Calculated properties

GW (G0W0@r2SCAN) predicts that ordered CdS₀.₂Se₀.₆Te₀.₂ (R3m, #160) has a theoretical band-gap energy of 0.88 eV. LDA predicts that Hg₂Cd₄SeTe₅ (P3m1, #156) (remark: doubtful: the gap is so narrow that the bands may be crossed or inverted) has a theoretical band-gap energy of 0.06 eV. evGW0@r2SCAN predicts that CsBiS₂ (R3m, #160) (on the lattice of TlBiS2) has a theoretical band-gap energy of 1.91 eV. In experiments on unstrained CsBiS2 (γ), the band gap is 1.1 eV. r2SCAN+rVV10 predicts that ScAgS₂ (P3̄m1, #164) (on the lattice of ScAgSe2) has a theoretical band-gap energy of 1.68 eV. MS-B86bl predicts that AlTaW₄ (Cmmm, #65) has a theoretical band-gap energy of 0.00 eV. HSE06 predicts that Cr₂Ga (I4/mmm, #139) has a theoretical band-gap energy of 0.00 eV. HSE06 predicts that ZrTa3C4 (Cmmm) has a theoretical band-gap energy of 0.00 eV. HSE06 predicts that KN₃ (R3̄m, #166) has a theoretical band-gap energy of 5.39 eV.